DFT results

r²SCAN+rVV10 run on LiAcMo6Se6S2 (P-1) finished: bulk modulus = 82 GPa
r2SCAN run on ordered Ge0.75Si0.25O2 (P2_1/c), (111)-oriented surface finished: ionization potential = 8.3 eV
r²SCAN+rVV10 run on TaNbO5 (Cc), (111) surface finished: surface energy = 1.1 J/m²
r2SCAN run on Ba3Ta5O15 (P4/mbm), neutral O vacancy finished: change of the net moment by a vacancy = 0.00 μB
r²SCAN+rVV10 run on BaLa2Se4 (I-42d) finished: energy of formation = -2.4 eV per atom
r2SCAN run on Zr3Ti6SbO20 (P2) finished: energy of formation = -3.2 eV per atom
r2SCAN run on Y2ReIr3 (R-3m) finished: energy of formation = -0.7 eV per atom
RPBE run on NiInSn (F-43m), (111)-oriented surface, slab: large finished: adsorption energy of COOH by RPBE = -0.26 eV, adsorption energy of HCOO by RPBE = -0.80 eV, adsorption energy of COOH less that of HCOO by RPBE = 0.54 eV
r2SCAN run on ordered Ta0.5Nb0.5 (Cmmm), (001)-oriented surface finished: surface energy = 2.4 J/m²
r2SCAN run on La2HfN3 (P-3m1), neutral vacant N site (Vac_N) finished: energy of a vacancy of the most electronegative element = 3.55 eV, change of the net moment by a vacancy = 0.00 μB
r2SCAN run on ScHf4Ti2N8 (C2/m) finished: calculated band gap = 0.0 eV
r²SCAN+rVV10 run on Ge34Sb5 (P-1) finished: volume = 24 Å³ per atom
r²SCAN+rVV10 run on CdIn2GeN4 (I-42m) finished: shear modulus = 62 GPa, Young's modulus = 164 GPa
r2SCAN run on CoGa3(BO3)4 (R32), (10-11)-oriented surface finished: adsorption energy of NH3 on a metal or metalloid ion = -2.12 eV
r2SCAN run on MgTi2N (P-3m1), (0001) surface (remark: on (0001), nearest to Mg) finished: barrier to splitting gaseous H2O in r2SCAN = 0.15 eV, barrier to splitting adsorbed H2O in r2SCAN = 0.54 eV, transition-state energy for splitting H2O in r2SCAN = 0.15 eV
r2SCAN run on Gd3SiO5N (Cmc2_1), (201)-oriented surface (remark: may be polar) finished: surface energy = 1.5 J/m²
HSE06 run on Gd2TiO5 (Pnma) finished: volume = 14 Å³ per atom
r²SCANh run on ordered K1.5Li0.5Mo3Se4 (P-1), neutral vacant Se site (Vac_Se), selenium-rich environment finished: defect formation energy = 3.7 eV
r2SCAN run on NH4Cd2F5 (Pnma) finished: net moment = 0.0 μB per atom
HSE06, as a correction to r²SCAN run on aluminium tantalate (C2/m), (001)-oriented surface (remark: about 0.4 eV more on a face of like energy) finished: electron affinity by HSE06 = 2.54 eV, ionisation energy by HSE06 = 8.29 eV
HSE06, as a correction to r²SCAN run on NaSrCu2ScTiS6 (P21), (10-1) surface, against: TiO2 finished: ionisation energy by HSE06 = 4.85 eV, electron affinity by HSE06 = 3.71 eV
HSE06 run on Ba24Zr2TaMoO32 (P4/mmm) finished: calculated band gap = 1.3 eV
r2SCAN run on NbAl12 (Im-3) finished: net moment = 0.0 μB per atom
r2SCAN run on LuSc3Sb4 (Pm-3m), (100)-oriented surface finished: surface energy = 0.6 J/m²
HSE06 run on cesium tetrafluoroaluminate (I4_1/a) finished: calculated band gap = 9.2 eV
r²SCAN+rVV10 run on K2HgSe2 (C2/m) finished: energy of formation = -1.0 eV per atom
r2SCAN run on Sc5Hf2Ta3Os10 (R-3m) finished: bulk modulus = 233 GPa
r2SCAN run on La4AlN3 (P4mm) finished: density = 6.22 g/cm³, energy above competing phases = 21 meV/atom, cohesive energy = 5.46 eV/atom, states at Fermi level = 0.33 per eV per atom
r2SCAN run on TmCo2Si2 (I4/mmm) finished: shear modulus = 111 GPa, Young's modulus = 272 GPa
r2SCAN run on InAlN2 (Pna21) finished: bulk modulus = 174 GPa
revTPSS run on La2Ir (R-3m) finished: volume = 31 Å³ per atom
r2SCAN run on Y2OsIr3 (R-3m) finished: shear modulus = 74 GPa, Young's modulus = 200 GPa